| compound | symmetry | case | theory | result |
|---|---|---|---|---|
| InGaS2 | - | sheet, +1.5% biaxial strain in its plane | DFT (PBEsol) | mean distance to the closest neighbouring atom 2.441 Å; out-of-plane distance between the outermost atoms 4.861 Å; minimum distance from S to its nearest neighbors 2.389 Å; longest center-to-vertex distance in the S coordination polyhedron 2.493 Å |
| VTiGe₂ (vanadium titanium germanide) | P6̄m2 | - | r2SCAN meta-GGA | N(E) within ~0.2 eV of EF 0.575 states/eV per atom; avg. Fermi velocity vF 4.521 10⁵ m/s |